DFT (r2SCAN) gives ZrCu2Si2 (I4/mmm) an E_ads of CH3 (r2SCAN) of 0.36 eV.

Experimentally, ZrC (Fm-3m) has a work function of 3.8 eV. DFT (r2SCAN) predicts that a (100) slab of rock salt zirconium carbide (Fm-3m, No. 225) has a vacuum work function of 4.1 eV.